{"compound": "Ga4B3Sb7", "space_group": "R3", "method": "DD-r2SCANH", "calculated band gap [eV]": 1.02}